First-principles data

At the r2SCAN+rVV10 level, MgCl2 on ZrS2, parallel, at the midpoint between AbC AbC and AbC BcA stacking (site order bottom to top, uppercase = anion, coherently strained layers) (remark: not checked against measurements) shows a stacking energy relative to AbC AbC of 14.47 meV per unit cell, an interlayer distance between facing atomic planes of 3.207 Å and an out-of-plane potential difference (top minus bottom, in vacuum) of 81.1 mV.
At the CCSD(T)//ωB97X-D3(BJ) level, the gas-phase ion-pair formation e⁻ + SiCl3(NHtBu) → SiCl2(NHtBu)⁺ + Cl⁻ + e⁻ (remark: not checked against measurements) shows a thermochemical threshold Eth(0 K) of 7.85 eV.
At the PBEsol on rescaled r2SCAN geometries level, a free-standing 0.83 nm diameter [100] nanowire of Ta2Si (No. 140) (wire stoichiometry Ta14Si7, 21 atoms in the 1D unit cell) (remark: functionals differ widely on its moments) shows a largest local magnetic moment on any atom of 0.00 μB.
At the HSE06 level, an O vacancy near the interface of Hf0.5Zr0.5O2/SiO2 on Si(001) (0.6 Å into the amorphous SiO2 from interface 2, the first interface of SiO2 with Hf0.5Zr0.5O2, at a site bonded to 2 Si) (remark: one site in one model; the carrier is trapped on other atoms nearby) shows a M_tot (spin) for charge state +1 of 1 μB, a minimum Si–Si distance across the vacancy (q = +1) of 4.28 Å and a largest Hirshfeld-projected spin on any one atom, an Zr atom, charge state +1 of 0.42 μB.
At the HSE06 level, a nickel interstitial defect next to a substitutional gallium impurity (Ni_{i}–Ga_{Si}) in Si (charge 0, spin 1/2, about Cs symmetry, nucleus: Si with 4 Si at 2.34 to 2.36 Å, 4.51 Å from the atom with the most spin, mean of 2 alike) shows a net spin within the atom's Voronoi cell of 0.019 electrons, an integrated s spin density inside the atomic PAW sphere of 0.002 electrons and an atomic p spin population ρp (PAW sphere) of 0.009 electrons.
At the HSE06 level, a manganese dopant on an aluminum site (Mn_{Al}) in CuAu-ordered GaAlAs2 (No. 115) (ordered alloy) (remark: may be too deep; less sure for a partly filled d or f shell; this method missed its lab check) shows a (−1/0) thermodynamic transition level above the valence band edge of 0.33 eV and a (−1/0) thermodynamic transition level below the conduction band edge of 1.51 eV.
According to RPBE, a near-interface Ge dangling bond with two Si and one Ge back-bonds at SiO2 on strain-relaxed Si0.5Ge0.5(001) (0.5 Å into the Si0.5Ge0.5 from interface 2, total charge 0, reaction: Ge-H + HF → Ge-F + H2) (remark: one path at one site in one model; the products have a lower arrangement; not checked against measurements) has a FS energy vs. lone neutral passivated center and HF(g) of 0.89 eV.
At the r2SCAN level, W interstitial in a-LaAlO3 (charge +4 e, most stable site in each amorphous cell, cell-averaged) (remark: this method missed its lab check; a learned potential made the glass) shows a d_min(W–X), X = any neighbouring atom of 1.86 Å.
According to HSE06, Ga_Si near the SiO2/GaN heterointerface on the polar faces (interface 2, GaN (000-1) (N face)/amorphous SiO2, d = 5.7 Å into the SiO2, site bonded to 4 O atoms) (remark: one site in one model) has a M_tot (spin) for charge state 0 of 1 μB, a shortest interatomic distance from the Ga atom to a bonded neighbour, O, charge state 0 of 1.768 Å, an IAO charge of the Ga atom, charge state 0 of 1.26 e and a largest Hirshfeld-projected spin on any one atom, an O atom, charge state 0 of 0.77 μB.
At the r2SCAN+rVV10 level, a single tungsten adatom at a close-packed step of Au(100) (remark: this method missed its lab check on metal adatoms; the adatom is metastable, as it's lower once it enters or rearranges the surface) shows a step-foot adsorption energy, E_ads = E(slab+atom) − E(slab) − E(atom) of -4.357 eV.
According to r2SCAN, an O vacancy capturing one H in amorphous Ga-Zn-O (Ga:Zn = 5:1) (two H–Ga bonds (1.65 Å, 1.95 Å), first O neighbour of H at 2.55 Å, defect in the 0 charge state) (remark: a learned potential made the glass) has a QTAIM charge of H of -0.43 e.
At the ωB97M-V/SMD//B3LYP-D4 level, the 2nd intermediate in Ga-O cleavage with HF2⁻(aq) as the etching species and the GaCl2(H2O)-OGa(OH)2(H2O) cluster standing in for Ga2O3 (3 further explicit waters, etchant at 1 mol/L, a path on which the metal first binds the new group; at this point: with the bond whole and a new group other than water on the metal) shows a Wiberg bond index of the Ga–O bond to the leaving group of 0.37, a partial charge on the central Ga from IAO population analysis of 1.07 e and an IAO atomic charge on the departing O atom of -0.82 e.
According to RPBE, diffusion of the Si self-interstitial along the (114)[1-10] symmetric tilt grain boundary in C11b MoSi2 (remark: not checked against measurements) has a migration barrier in the easiest direction minus the bulk's, plus the segregation energy of -3.17 eV.
At the HSE06 level, a hydrogen interstitial defect next to a lithium dopant on a gallium site (H_{i}–Li_{Ga}) in GaN (lowest-energy configuration for each charge state) (remark: not checked against measurements) shows a Fermi level above EV at which the stable charge state changes between +1 and 0, for a hydrostatic volume change of -1.5% of 0.085 eV, a Fermi level above EV at which the stable charge state changes between +1 and 0, for a hydrostatic volume change of +1.5% of 0.132 eV, an ε(+1/0) − E_VBM at -2% biaxial (001) strain of 0.015 eV, an ε(+1/0) − E_VBM at +2% biaxial (001) strain of 0.078 eV, a (+1/0) charge transition level above the VBM at -1% strain under uniaxial stress along [100], most favorable defect orientation of 0.046 eV and a (+1/0) charge transition level above the VBM at +1% strain under uniaxial stress along [100], most favorable defect orientation of 0.074 eV.
According to PBEsol, In_4/RuO2(110) (clean surface) (most favorable adsorption geometry found, cluster unreacted with the surface) (remark: the same calculation in r2SCAN+rVV10 missed its lab check; the slab's magnetism may be an artefact) has a per-atom dissociation energy of the supported cluster into isolated adatoms of -0.01 eV, an energy to remove one atom from the cluster as an isolated adatom of 0.00 eV, an Eb/n relative to isolated gas-phase atoms (positive = bound) of 3.07 eV and a splitting energy into 2-atom + 2-atom adsorbed clusters of -0.13 eV.
According to r2SCAN+rVV10, a (101) superlattice of rutile TiO2 and GeO2 (2 and 2 cation planes in turn, stress-free, space group P21/c) (remark: not checked against measurements) has an O contribution to the valence band maximum of 1, a titanium character of the conduction-band-edge states of 0.86 and an oxygen character of the conduction-band-edge states of 0.10.